{"formula": "ordered Zr0.5Ti0.5Pd3", "sg": "P63/mmc", "xc": "optB88-vdW", "remark": "doubtful: it includes the strain energy of another functional's geometry", "ΔE_mix vs. P63/mmc TiPd3 and P63/mmc ZrPd3 [meV atom⁻¹]": 11.46}